First-principles data

crystal, symmetry, case, method, result
B1 niobium carbide, -, +1.5% uniaxial strain along [111], PBEsol, lowest zone-center optical phonon frequency (negative if imaginary) 533.2 cm-1
IrRhCuSi, F-43m, -, PBEsol, lowest zone-center optical phonon frequency (negative if imaginary) 169.8 cm-1; electron-phonon coupling constant λ 0.165; electron mean free path (EMFP) at 300 K 21.35 nm
Ti2MoPd, P4/mmm, -, EAM (force field), lowest zone-center optical phonon frequency (negative if imaginary) 136.2 cm-1
Ca2Pt2Ga, Immm, on the lattice of Ca2Pt2Sn, PET-MAD-S 1.6 (machine-learned potential), lowest zone-center optical phonon frequency (negative if imaginary) 63.28 cm-1